First-principles data

Compound & Space group & Case & Functional & Remark & Result \\
\hline
tetragonal BaAuIn$_{2}$Ge & I4mm & - & PET-OMAD-S (machine-learned potential) & without LO-TO splitting & maximum zone-center phonon frequency (no LO-TO splitting) 187 cm⁻¹ \\
tetradymite (Bi$_{2}$Te$_{2}$S) & - & iodine replacing tellurium (ITe), on 1 of 14 sublattice sites & MACE-MPA-0+D3(BJ) (machine-learned potential) & - & substitutional energy -0.55 eV \\
tetragonal Zr$_{4}$GaC & P4/mcc & - & PBEsol & - & average volume per atom 17.2 Å³ per atom \\
hexagonal WCo$_{5}$(10$\bar{1}$0) & P$\bar{6}$2m & slab thickness = 7.5 Å & PBEsol & - & N(E) within ~0.2 eV of E$_{F}$ 1.341 states/eV per atom; spin polarisation near the Fermi level -49.58 %; maximum site-projected spin moment 1.446 Bohr magnetons \\
tetragonal CaZn$_{4}$Al$_{2}$(101) & I4/mmm & slab thickness = 12.3 Å & PBEsol & - & WF 4.44 eV \\
triclinic Ag$_{13}$Al$_{2}$Ga$_{11}$O$_{26}$ & P$\bar{1}$ & dopants close together & PBE0 & - & theoretical widest DOS gap near the Fermi level E$_{F}$ 2.877 eV; theoretical energy of the lowest unoccupied state relative to the highest occupied state 2.877 eV \\
orthorhombic W$_{2}$Si$_{3}$Ge & Amm2 & - & PBEsol & - & N(E) within ~0.2 eV of E$_{F}$ 0.115 states/eV per atom \\
La3ScZn4 & P4/mmm & neutral Zn-on-La antisite (12-fold site), 32-atom cell & optB88-vdW & - & N(E) within ~0.4 eV of E$_{F}$ 0.946 states/eV per atom \\
rhombohedral ScHfP$_{2}$(10$\bar{1}$0) & R$\bar{3}$m & slab thickness = 6.4 Å & r²SCAN+SOC & - & theoretical bandgap 0.00 eV \\
Cd3Zn5S5Se3 & Pm & I substituting for Se (next to 3 Cd and 1 Zn), 1 in 6 & r²SCAN+rVV10 & - & substitutional energy 1.80 eV \\
cubic YMnNi$_{4}$ & F$\bar{4}$3m & - & r2SCAN & - & N(E) within ~0.4 eV of E$_{F}$ 0.722 states/eV per atom; spin polarisation near the Fermi level -50.63 %; maximum site-projected spin moment 4.216 Bohr magnetons \\
monoclinic Ru$_{4}$Bi$_{7}$Pb & Cm & - & HSE06 & - & N(E) within ~0.4 eV of E$_{F}$ 0.317 states/eV per atom \\
cubic Cs$_{2}$NpBr$_{6}$(111) & Fm$\bar{3}$m & slab thickness = 12.7 Å & PBEsol & - & avg. NN distance r$_{NN}$ 2.966 Å; height difference between the highest and lowest nuclei in the film 9.472 Å; shortest nearest-neighbor distance 2.728 Å \\
Ag2Al2SSe3 & C2 & - & PBEsol & - & theoretical widest DOS gap near the Fermi level E$_{F}$ 1.269 eV; theoretical energy of the lowest unoccupied state relative to the highest occupied state 1.269 eV \\
orthorhombic TlInCdGeSe$_{4}$ & I222 & - & HSE06 & doubtful: the cell and its end members may not have kept one structure & ΔH$_{mix}$ relative to Tl$_{2}$CdGeSe$_{4}$ (I$\bar{4}$2m) and In$_{2}$CdGeSe$_{4}$ (I$\bar{4}$2m) 1.048 meV per atom \\
tetragonal CaFe$_{2}$Si$_{2}$ & I4/mmm & - & PBEsol+DMFT & - & maximum PM-phase persistent d-shell moment 1.170 Bohr magnetons; largest equal-time local magnetic moment of any d shell 2.019 Bohr magnetons; quasiparticle mass renormalization 2.586 \\